DFT results

According to AM05, Ge₂N₂S (space group I4/mmm, no. 139) has a cell volume per atom of 15.8 A^3/atom.